Calculated properties

Compound  Space group  Theory  Cr 3d PDOS per atom integrated over occupied states  Chromium 3d band centre (filled states only, Fermi level at zero) [eV]  Hf 5d PDOS per atom integrated over occupied states  Hafnium 5d band centre (filled states only, Fermi level at zero) [eV]  N 2p PDOS per atom integrated over occupied states  Nitrogen 2p band centre (filled states only, Fermi level at zero) [eV]
CrHfN2  R-3m  r²SCAN  4.5  -3.60  2.3  -5.62  4.2  -5.95